Relaxed structures from a DFT study of interstitial N near the interface of amorphous HfO2 on amorphous InGaZn4O7

They can include metastable forms and reference structures, such as a clean host or a free molecule. Learned potentials proposed many of the starting structures, and made any amorphous part.

A periodic cell (Ga22Hf80In22NO314Zn88, charge +3), relaxed in HSE06:
527
Lattice="11 11 0 -11 11 0 0 0 26.5684" pbc="T T T"
O -6.614 8.626 0.087
O 4.312 8.884 0.357
O 3.019 6.569 0.619
O 0.209 7.26 0.603
O 2.938 17.483 0.631
O -0.068 18.157 0.597
In 1.385 2.519 0.843
O 6.494 8.678 0.787
N 5.275 8.037 0.888
Zn 2.079 8.28 0.922
O -4.214 8.966 0.862
O -1.283 9.496 0.87
In 1.557 13.486 0.882
O 9.453 9.502 0.977
Zn 0.122 10.851 1.012
Zn -0.073 21.813 0.986
Zn -3.66 7.105 1.082
Zn -3.504 17.764 1.141
O -9.228 10.005 1.204
O -4.846 5.573 1.31
Zn -8.203 8.398 1.316
O -4.822 16.344 1.284
O 1.39 4.505 1.415
O 5.342 11.048 1.449
Zn -5.124 12.757 1.393
O 1.814 10.013 1.51
O -5.882 10.957 1.482
Zn 5.792 12.913 1.457
O 1.323 15.458 1.451
In -3.031 10.507 1.555
In 7.622 10.441 1.689
Zn 4.391 5.839 1.911
Zn 4.378 17.007 1.939
O -0.243 1.586 2.018
O -0.106 12.596 2.014
Zn 3.468 10.889 2.067
Zn -7.757 11.047 2.056
O 4.958 7.767 2.188
Zn -0.852 7.943 2.197
Zn -0.893 18.965 2.233
O -3.178 12.421 2.299
Zn -5.485 9.16 2.411
O 7.665 12.385 2.456
O 2.712 12.741 2.477
O -8.472 12.826 2.461
O -5.683 14.165 2.59
O 5.31 14.356 2.581
O -2.156 4.08 2.717
Zn -4.118 4.424 2.719
O -2.124 15.079 2.726
Zn -4.106 15.23 2.731
Ga -1.802 2.305 2.813
O -2.563 7.222 2.769
O -6.81 7.849 2.78
Ga -1.676 13.332 2.775
O -2.58 18.159 2.772
Zn 1.444 5.184 3.159
Zn 1.448 16.172 3.202
O -3.982 9.932 3.541
O 3.435 5.515 3.594
O 3.417 16.472 3.633
Zn 0.909 1.851 3.703
O 0.095 6.47 3.692
O 7.03 9.85 3.693
Zn 1.034 12.754 3.694
In -7.326 14.117 3.73
In 3.687 14.228 3.745
O 0.096 17.465 3.708
Zn 5.431 8.74 3.763
O -0.727 9.145 3.926
O -7.087 10.602 3.939
O 4.12 10.299 3.986
O -0.713 20.135 3.982
In -1.983 5.685 4.135
In -1.997 16.678 4.142
Zn 5.833 11.351 4.33
O 1.702 3.552 4.387
Zn -2.838 8.655 4.421
Zn -5.278 11.19 4.367
O 1.701 14.49 4.397
O -1.059 1.853 4.531
O 2.225 8.242 4.545
O -1.012 12.823 4.503
Ga 3.689 18.146 4.479
O -3.94 4.881 4.646
O -3.971 15.861 4.616
O 2.201 19.342 4.643
Zn 8.348 8.813 4.728
Zn -0.891 10.908 4.717
Ga 0.397 7.93 4.781
Zn 10.207 10.927 4.78
Ga 0.429 18.883 4.824
Ga 3.379 6.772 4.962
O 4.997 13.051 5.005
O 1.354 11.237 5.073
O -9.735 11.321 5.113
O -6.046 13.075 5.073
Ga 2.762 9.942 5.159
Ga -8.267 10.052 5.172
O 5.041 7.543 5.349
Zn -4.684 14.354 5.515
Zn 6.34 14.364 5.517
O -2.721 7.186 5.664
O -5.95 7.409 5.663
O -2.792 18.168 5.717
Zn 0.966 4.622 5.883
O -0.999 4.938 5.876
Zn 0.981 15.621 5.91
O -1.024 15.911 5.872
Zn -1.478 3.036 6.123
Zn -4.505 6.143 6.108
O 8.89 10.348 6.114
O -2.121 10.39 6.11
Zn -1.447 14.005 6.098
Zn -4.5 17.146 6.069
O 2.383 5.97 6.323
O 5.999 10.821 6.338
O -4.994 10.85 6.342
O 2.216 16.992 6.441
O 0.125 7.903 6.593
Ga 1.205 12.295 6.63
O 0.004 18.887 6.598
Ga 1.168 1.349 6.676
O -3.26 13.409 6.724
O 7.739 13.374 6.724
Zn -5.663 8.989 6.767
Zn -6.363 12.247 6.79
Zn 4.689 12.287 6.771
O 0.439 2.992 6.933
Zn 5.277 8.989 6.879
O 3.286 9.437 6.884
O -7.623 9.651 6.866
Ga -3.336 11.497 6.932
Ga 7.663 11.464 6.946
O 0.459 13.931 6.913
O 5.324 15.492 6.9
O -5.649 15.62 6.888
In -1.571 6.562 7.335
Zn -0.832 9.553 7.362
O 2.871 12.066 7.377
In -1.57 17.518 7.352
Zn -0.784 20.534 7.444
O -8.183 12.184 7.456
Zn 3.653 16.25 7.5
O 0.05 0.315 7.707
Zn 3.691 5.193 7.662
Zn 1.89 7.614 7.714
O 0.114 11.265 7.693
Zn 1.796 18.454 7.726
O -3.399 5.525 7.983
O -3.352 16.482 8.042
O 6.213 8.241 8.377
O -4.686 8.331 8.359
In -4.413 14.66 8.427
Ga -8.348 10.434 8.473
Ga 2.671 10.443 8.491
O 5.241 12.994 8.503
O -5.776 13.052 8.49
In 6.538 14.662 8.455
Zn 0.603 3.887 8.738
O -0.305 5.603 8.726
O -1.64 8.384 8.732
O 7.666 11.201 8.743
O -3.342 11.258 8.74
Zn 0.656 14.875 8.709
O -0.266 16.592 8.729
O 3.411 6.854 8.809
O -1.642 19.366 8.783
O 1.393 20.085 8.784
O 1.437 9.114 8.893
O 2.615 15.113 8.932
O 3.454 17.884 8.906
O 2.567 4.13 8.98
Zn -7.715 13.326 9.229
Zn 3.329 13.334 9.228
Ga 0.246 11.922 9.424
Ga 0.229 0.915 9.451
Zn -6.388 8.341 9.479
In -4.261 6.456 9.628
O -6.824 10.245 9.607
O 4.189 10.219 9.621
Zn 5.743 11.507 9.636
Zn -5.283 11.559 9.617
In -4.26 17.463 9.632
Zn 4.544 8.277 9.693
O -0.328 2.585 9.824
In -3.342 9.352 9.801
O -8.981 11.727 9.845
O 2.05 11.788 9.808
O -0.312 13.59 9.799
In 7.709 9.323 9.853
O -5.683 15.931 10.042
O 5.361 15.886 10.037
In -0.135 8.958 10.289
O -0.913 10.897 10.361
O 10.086 10.883 10.387
Zn -2.759 12.356 10.434
Zn 8.275 12.35 10.431
O -3.662 14.128 10.41
O 7.382 14.12 10.399
In -0.062 19.952 10.354
In 3.279 5.543 10.503
Ga -0.718 5.937 10.466
In 3.308 16.485 10.477
Ga -0.703 16.923 10.464
O -2.561 6.116 10.878
O -4.945 7.985 10.86
O 6.224 8.048 10.908
O -2.55 17.114 10.874
O -6.955 13.098 11.048
O 4.094 13.083 11.049
O 0.561 18.117 11.046
O 0.497 7.166 11.063
O -4.122 10.994 11.087
O 6.94 11.001 11.107
Zn 5.591 14.337 11.384
Zn -5.456 14.364 11.369
O -2.09 8.885 11.475
In -7.679 10.97 11.546
In 3.33 11.015 11.549
O -2.004 19.866 11.525
Zn -2.55 4.265 11.635
O 3.739 7.335 11.592
Zn -2.567 15.267 11.629
O -0.53 4.57 11.705
O -0.568 15.558 11.711
Zn -0.236 2.629 11.785
Zn -0.226 13.63 11.76
O -9.416 9.784 11.927
O 1.569 9.914 11.963
Zn 2.021 8.056 12.123
O 2.303 15.599 12.091
O 3.724 17.885 12.106
O 2.397 4.7 12.192
Zn -1.573 10.639 12.238
Zn 2.065 18.934 12.182
Zn 9.417 10.637 12.266
O -1.924 12.611 12.282
O 9.088 12.616 12.312
Zn -8.249 13.682 12.426
Zn 2.761 13.684 12.426
Zn -2.713 18.383 12.538
Zn -2.682 7.396 12.554
Ga -5.828 7.943 12.585
Ga 5.174 8.029 12.598
O -6.295 9.723 12.58
O 4.748 9.827 12.617
Zn -4.642 10.784 12.942
O 1.028 1.842 12.977
Zn 6.413 10.832 12.963
O 1.017 12.878 12.992
Zn 0.56 5.491 13.097
Zn 0.554 16.441 13.085
O -5.863 14.998 13.195
O 5.158 15.024 13.173
O -4.439 7.039 13.424
O 6.518 7.017 13.406
O -7.257 11.925 13.455
O 3.702 12.001 13.466
O -2.797 4.125 13.558
O -2.819 15.101 13.553
Zn 3.496 16.143 13.62
O 1.455 7.165 13.73
Zn -9.951 10.856 13.708
Zn 1.039 10.905 13.715
Zn 3.486 4.961 13.835
O -4.458 12.608 13.8
O 6.563 12.648 13.8
O 1.378 18.118 13.788
O -1.407 6.673 13.87
O -0.802 9.986 13.871
Ga -2.735 13.275 13.854
Ga 8.292 13.3 13.884
O -1.469 17.666 13.895
O -0.793 20.985 13.901
Zn -4.492 5.098 13.976
Zn -4.502 16.083 13.964
Zn -0.227 8.148 14.316
O -3.841 9.6 14.294
O 7.182 9.584 14.277
Zn -0.266 19.12 14.339
O 2.929 3.13 14.445
O 2.966 14.246 14.435
O -0.063 4.292 14.644
O 4.499 8.158 14.627
Zn -6.921 10.246 14.616
Zn 4.064 10.308 14.596
O -6.479 8.205 14.735
Hf -6.189 13.196 14.709
Hf 4.816 13.269 14.679
O -0.074 15.281 14.655
O -8.812 9.721 14.894
O 2.197 9.756 14.918
Hf 1.084 2.668 15.008
Hf 1.147 13.719 14.993
O -1.715 12.523 15.179
O 9.349 12.567 15.197
Hf -1.706 5.287 15.361
Hf 2.579 7.728 15.412
Hf -2.261 10.337 15.374
Hf 8.745 10.323 15.387
Hf -1.728 16.266 15.358
O 3.117 16.776 15.444
Hf 2.568 18.721 15.429
O 3.045 5.754 15.524
Hf 6.51 7.84 15.511
Hf -4.494 7.857 15.535
O -3.72 5.914 15.616
O -10.027 11.832 15.608
O 0.97 11.886 15.613
O -3.743 16.891 15.608
O -6.228 11.665 16.037
O 4.77 11.709 16.005
O 5.125 14.789 16.044
O 0.642 7.938 16.133
O -2.521 8.354 16.11
O -5.946 14.764 16.051
O -2.54 19.35 16.124
O -2.785 3.787 16.24
O -2.819 14.765 16.235
O 0.637 18.96 16.172
O 7.539 11.491 16.522
O -0.739 10.008 16.609
O -3.457 11.449 16.576
O -0.766 21 16.65
O 1.787 3.29 16.824
O 1.831 14.331 16.829
Hf -9.696 10.265 16.883
Hf 1.314 10.296 16.87
O -5.611 6.566 17.026
O 5.39 6.585 17.008
O -5.123 9.092 17.034
O 5.842 9.12 16.956
Hf 3.398 15.635 17.105
O -1.187 17.034 17.144
Hf 3.349 4.596 17.186
O -1.167 6.04 17.155
O -8.102 8.764 17.198
O 2.904 8.752 17.191
Hf -2.268 13.07 17.212
Hf 8.742 13.084 17.221
Hf -4.399 4.735 17.373
Hf -0.906 8.059 17.447
Hf -4.421 15.7 17.368
Hf -0.914 19.04 17.475
Hf 5.85 11.078 17.639
Hf -5.15 11.053 17.69
O -0.759 14.508 18.047
O -0.758 3.511 18.089
O -9.068 11.684 18.105
O 1.942 11.711 18.087
Hf -6.531 7.921 18.196
Hf 4.486 7.932 18.178
O -0.85 1.036 18.303
O -0.859 12.034 18.306
O -3.772 13.823 18.318
O 7.25 13.875 18.323
O 2.972 17.217 18.311
O 2.997 6.217 18.366
Hf 0.896 2.288 18.536
Hf 0.904 13.314 18.514
O -6.12 15.239 18.516
O 4.887 15.267 18.499
O 0.329 9.395 18.642
O -3.339 16.775 18.734
O 0.313 20.4 18.667
O -3.315 5.823 18.763
O -2.24 8.657 18.922
O 4.746 9.887 18.947
O -2.256 19.661 18.938
O -6.292 9.868 18.982
O -3.519 11.242 19.04
O 7.497 11.288 18.982
O 2.325 3.791 19.204
Hf -1.449 5.099 19.198
O -5.927 12.465 19.228
O 5.102 12.497 19.205
O 2.314 14.791 19.237
Hf -1.474 16.075 19.179
O 0.346 6.879 19.392
O 0.308 17.876 19.363
Hf -1.635 10.596 19.567
Hf 9.356 10.608 19.57
O -5.363 7.422 19.843
O 5.651 7.453 19.841
Hf 1.878 5.677 20.093
Hf -6.821 14.193 20.1
Hf 4.183 14.238 20.084
Hf 1.859 16.684 20.058
Hf -3.332 7.673 20.288
Hf 7.661 7.697 20.315
Hf -3.804 12.952 20.307
Hf 7.198 12.99 20.271
O -2.368 3.644 20.396
Hf 1.07 8.747 20.37
O -2.363 14.6 20.364
Hf 1.034 19.742 20.386
O 0.619 1.992 20.547
Hf 4.353 10.973 20.532
O 0.616 12.991 20.524
O -8.625 10.271 20.641
O 2.404 10.297 20.556
Hf -6.668 10.945 20.576
O 2.753 18.571 20.61
O -0.05 4.678 20.749
O 2.771 7.567 20.652
O -0.077 15.665 20.725
O 8.961 12.128 20.83
O -1.988 6.407 20.927
O -2.024 12.091 20.859
O -2.034 17.382 20.918
O -0.11 10.321 21.059
O -5.109 14.382 21.103
O 5.898 14.393 21.119
O -0.152 21.326 21.076
O 3.571 4.969 21.194
O -7.689 12.637 21.211
O 3.327 12.663 21.162
O 3.581 16.02 21.179
O -2.617 9.492 21.306
O 8.324 9.518 21.306
O -4.856 11.495 21.43
O 6.176 11.508 21.408
Hf -1.014 2.725 21.581
Hf -1.012 13.711 21.568
Hf -6.305 7.381 21.67
Hf 4.688 7.402 21.665
Hf 1.583 11.708 21.809
O -6.292 9.425 21.918
O 4.732 9.461 21.878
Hf -9.45 11.69 21.865
O -0.019 7.979 22.12
O -0.102 18.975 22.102
O -4.271 7.978 22.161
O 6.702 7.989 22.204
O 1.382 16.957 22.3
Hf -0.734 5.881 22.426
O 1.435 5.96 22.358
Hf -0.771 16.865 22.417
O 5.728 5.873 22.605
O -5.236 5.893 22.658
Hf -4.401 10.031 22.712
Hf 6.614 10.05 22.664
O -3.145 13.519 22.654
O 7.888 13.535 22.702
Hf -1.113 9.865 22.842
Hf -4.457 15.058 22.94
Hf -1.088 20.866 22.906
O -0.192 1.165 22.956
O 1.792 3.289 23.014
O 1.673 9.727 23.013
O -0.135 12.145 22.962
O 1.756 14.304 23.011
Hf 6.563 15.078 22.951
Hf 3.02 4.705 23.148
O -9.528 9.735 23.095
Hf 2.958 15.746 23.124
O -0.668 3.94 23.201
O -0.712 14.929 23.188
O 3.537 18.249 23.349
O -2.687 5.502 23.42
O 3.602 7.34 23.385
O -2.735 16.498 23.414
Hf 1.571 7.727 23.499
O 8.276 10.901 23.547
Hf 1.498 18.703 23.491
O -2.71 10.871 23.569
O -6.355 14.469 23.629
O 4.628 14.54 23.623
O 2.407 12.02 23.742
O -2.131 8.276 23.839
O -8.722 11.981 23.836
O -2.249 19.332 23.872
Hf -3.866 7.076 24.096
Hf -3.895 18.046 24.086
O -5.277 11.57 24.219
O 5.728 11.613 24.223
Hf 0.552 2.482 24.476
O -4.917 8.881 24.492
Hf 0.512 13.522 24.492
O -0.074 17.755 24.509
O 0.051 6.734 24.582
O 5.809 8.787 24.616
Hf -3.249 12.505 24.636
Hf 7.799 12.532 24.634
O -0.159 9.65 24.744
Hf -6.986 12.875 24.826
Hf 4.008 12.99 24.817
Zn -1.854 4.177 24.877
O 2.592 5.753 24.877
Hf 1.836 10.508 24.947
O -3.816 14.561 24.929
Zn -1.882 15.158 24.887
O 2.418 16.698 24.858
O -0.295 20.708 24.871
O 7.184 14.594 24.951
O -1.455 2.142 25.127
Hf -9.212 10.429 25.12
O -1.47 13.109 25.1
O 5.598 6.035 25.194
O -5.384 6.15 25.257
O 2.272 8.504 25.338
O 2.138 19.402 25.288
Hf -7.097 7.158 25.45
Hf 4.071 7.257 25.454
O 2.388 2.925 25.616
O 2.386 13.941 25.609
O -0.002 4.135 25.74
Hf -1.125 8.109 25.656
O -7.344 11.029 25.738
O -0.048 15.152 25.726
Hf -1.206 19.101 25.696
O 3.645 11.119 25.777
O -2.732 6.942 25.927
Hf 5.552 10.388 25.935
O -2.825 17.918 25.919
Hf -5.444 10.194 26.017
O 0.817 11.927 26.023
O 0.745 0.935 26.071
Zn -5.11 15.316 26.205
Zn 5.931 15.436 26.24
Hf 1.161 5.63 26.316
O 7.35 11.273 26.274
O -3.732 11.404 26.314
O -5.908 13.54 26.345
O 5.117 13.634 26.341
Hf 1.06 16.665 26.408
